First-principles data

monoclinic Sn6Se5 in C2/m by MN15-L -> mean density of states in a window of roughly ±0.4 eV centred on EF 0.335 states/eV per atom
rhombohedral Sb4S3 in R-3m, (0001)-plane biaxial strain: +2%, cell clamped out of plane by DFT (LDA) -> E_strained − E_unstrained 8.588 meV/atom, direction-averaged in-plane stress σip (positive for tension) 2.649 GPa
tetragonal CoNiIn12 in I4/mmm, under biaxial strain of -0.75% in the (110) plane by DFT-r2SCAN -> mean density of states in a window of roughly ±0.4 eV centred on EF 0.517 states/eV per atom, direction-averaged in-plane stress σip (positive for tension) -0.750 GPa
CoCN2 in P63/mmc by DFT-PBEsol -> mean atomic volume 8.5 Å³/atom
orthorhombic UO2Br in Cmcm, +0.8% strain applied along the [100] axis by rVV10 -> total magnetic moment per atom 0.25 Bohr magnetons per atom
cubic TaRuCoGa in F-43m, under biaxial strain of -1% in the (111) plane by DFT (LDA) -> orbital moment of the most magnetic element 0.024 μB, E_strained − E_unstrained 3.581 meV/atom, direction-averaged in-plane stress σip (positive for tension) -4.286 GPa
orthorhombic Pt7LiCu4 in Pmm2 by SevenNet-0 (machine-learned potential) -> compression modulus 162 GPa
tetragonal WPd2Pt in I4/mmm by EAM (force field) (remark: without LO-TO splitting) -> highest optical phonon frequency at Γ 186 1/cm
rhombohedral LuScC3N6 in R3 by MACE-MPA-0 (machine-learned potential) -> formation energy per atom -0.85 eV per atom
CdBi2O4 in C2/m by DFT-PBEsol (remark: doubtful) -> conduction-band effective mass 0.74 m_0
monoclinic MgSiSe3 in C2/c by DFT-r2SCAN -> Se-site bond distance averaged over the first neighbor shell 2.286 Å
orthorhombic Sr2BiI in Imma by SevenNet-0 (machine-learned potential) -> mean atomic volume 39.4 Å³/atom
orthorhombic Nb4MnRu in Pmmn by DFT-PBEsol -> mean atomic volume 15.6 Å³/atom
tetragonal VRe7 in P4/mmm, constrained to the VW7 lattice by DFT-HSE06 -> mean density of states in a window of roughly ±0.2 eV centred on EF 0.625 states/eV per atom, modulus of rigidity (Hill average) 137.9 GPa, Hill Young's modulus EH 354.3 GPa, elastic stiffness c11 462.8 GPa, elastic stiffness c12 146.8 GPa, elastic stiffness c13 210.4 GPa
L12 TiPd3, -2.4% strain applied along the [111] axis by DFT-HSE06 -> calculated band gap 0.00 eV
monoclinic Sc3AsS in P21/m by DFT-r2SCAN -> formation energy per atom -1.50 eV per atom